Formula & System & Functional & Result \\
\hline
reactant complex of the gas-phase protolysis Ru(C2H5)Cp(CO)2 + HCOOH → Ru(C2H5)(HCOO)(CO)2 + CpH & S = 0 & ωB97X-D3(BJ) & H–C distance (bond formed in the reaction) 2.86 Å; Mayer bond order for the hydrogen–carbon bond established in the course of the reaction 0.02 \\
the transition state of the gas-phase protolysis Mo(CH2CHCH2)Cp(CO)2 + CH3OH → Mo(CH2CHCH2)(CH3O)(CO)2 + CpH & singlet path & ωB97X-D3(BJ) & r(H–C) for the bond being formed 1.29 Å; Mayer's bond order for the nascent hydrogen-carbon bond 0.60 \\
transition state of the gas-phase protolysis Si(CH3)3(N(CH3)2) + CH3OH → Si(CH3)2(N(CH3)2)(OCH3) + CH4 & singlet pathway & ωB97X-D3(BJ) & r(H–C) for the bond being formed 1.48 Å; Mayer's bond order for the nascent hydrogen-carbon bond 0.38 \\
the transition state of the gas-phase protolysis Ir(EtCp)(chd) + N2H4 → Ir(NH2NH)(chd) + EtCpH & singlet path; EtCpH: 1-ethylcyclopentadiene, chd: 1,3-cyclohexadiene & ωB97X-D3(BJ) & r(H–C) for the bond being formed 1.32 Å; Mayer's bond order for the nascent hydrogen-carbon bond 0.57 \\
gas-phase reaction Hf(CH3O)3Cp + Si(OH)(NH2)3 → Hf(OSi(NH2)3)(CH3O)3 + CpH & second reactant: a molecular model of a silanol on nitride; surface modeled: silicon nitride & ωB97X-D3(BJ) & interatomic distance R(H-C) of the newly created bond in the second product 1.11 Å; Mayer bond order of the second product's new hydrogen–carbon bond 0.92 \\
the transition state of the gas-phase reaction Hf(CH3)2Cp2 + C6H5OH → Hf(OC6H5)(CH3)Cp2 + CH4 & singlet path; second reactant: a molecular model of a phenolic hydroxyl; surface modeled: an oxidised carbon mask, or a resist & ωB97X-D3(BJ) & r(H–C) for the bond being formed 1.49 Å; Mayer's bond order for the nascent hydrogen-carbon bond 0.35 \\
AlH(CH$_3$)$_2$ + HI → AlH(CH$_3$)I + CH$_4$ TS (protolysis, gas phase) & singlet pathway & ωB97X-D3(BJ) & r(H–C) for the bond being formed 1.74 Å; Mayer's bond order for the nascent hydrogen-carbon bond 0.16 \\
transition state of the gas-phase silylation RhCp(CO)2 + SiH4 → Rh(SiH3)(CO)2 + CpH & step 1 of 2 along the singlet reaction coordinate & ωB97X-D3(BJ) & H–C distance (bond formed in the reaction) 2.67 Å; Mayer bond order for the hydrogen–carbon bond established in the course of the reaction 0.00 \\
the transition state of the gas-phase reaction Ru(EtCp)(dmpd) + Si(NH2)4 → Ru(NHSi(NH2)3)(EtCp) + Hdmpd & singlet path; second reactant: a molecular model of an amino group; surface modeled: silicon nitride; Hdmpd: 2,4-dimethyl-1,3-pentadiene, dmpd: 2,4-dimethylpentadienyl & ωB97X-D3(BJ) & r(H–C) for the bond being formed 1.32 Å; Mayer's bond order for the nascent hydrogen-carbon bond 0.62 \\
the transition state of the gas-phase silylation ScCp3 + SiH4 → Sc(SiH3)Cp2 + CpH & singlet path & ωB97X-D3(BJ) & r(H–C) for the bond being formed 1.44 Å; Mayer's bond order for the nascent hydrogen-carbon bond 0.40 \\
transition state of the gas-phase protolysis Mo(CH2CHCH2)Cp(CO)2 + N2H4 → Mo(CH2CHCH2)(NH2NH)(CO)2 + CpH & singlet pathway & ωB97X-D3(BJ) & r(H–C) for the bond being formed 1.34 Å; Mayer's bond order for the nascent hydrogen-carbon bond 0.56 \\
precursor complex for gas-phase formation of Mo(HCOO)(OH)Cl$_2$ by addition of MoO$_2$Cl$_2$ and HCHO & S = 0 & ωB97X-D3(BJ) & H-C internuclear distance for the bond broken in going from reactants to products 1.11 Å; Mayer bond order for the hydrogen–carbon bond that undergoes cleavage in the reaction 0.93; H–O distance (bond formed in the reaction) 2.44 Å; Mayer bond order for the hydrogen–oxygen bond established in the course of the reaction 0.00; C–O distance (bond formed in the reaction) 4.99 Å; Mayer bond order for the carbon–oxygen bond established in the course of the reaction 0.00 \\
transition state of the gas-phase protolysis Ir(MeCp)(cod) + HI → Ir(cod)I + MeCpH & singlet path; MeCpH: 1-methylcyclopentadiene, cod: 1,5-cyclooctadiene & ωB97X-D3(BJ) & r(H–C) for the bond being formed 1.16 Å; Mayer's bond order for the nascent hydrogen-carbon bond 0.74 \\
transition state of the gas-phase protolysis Rh(EtCp)(CO)2 + HI → RhI(CO)2 + EtCpH & singlet path; EtCpH: 1-ethylcyclopentadiene & ωB97X-D3(BJ) & r(H–C) for the bond being formed 1.36 Å; Mayer's bond order for the nascent hydrogen-carbon bond 0.45 \\
gas-phase reaction Ru(EtCp)(dmpd) + Si(NH2)4 → Ru(NHSi(NH2)3)(EtCp) + Hdmpd & second reactant: a molecular model of an amino group; surface modeled: silicon nitride; Hdmpd: 2,4-dimethyl-1,3-pentadiene, dmpd: 2,4-dimethylpentadienyl & ωB97X-D3(BJ) & interatomic distance R(H-C) of the newly created bond in the second product 1.10 Å; Mayer bond order of the second product's new hydrogen–carbon bond 0.96 \\
Pt(CH$_2$CHCH$_2$)$_2$ + CH$_3$OH → Pt(CH$_2$CHCH$_2$)(CH$_3$O) + CH$_3$CHCH$_2$ TS (protolysis, gas phase) & singlet pathway & ωB97X-D3(BJ) & r(H–C) for the bond being formed 1.34 Å; Mayer's bond order for the nascent hydrogen-carbon bond 0.57 \\